Calculations on Dy5Co2B6 in R-3m with r²SCAN yield a number of interstitial electrons per formula unit of 0.42.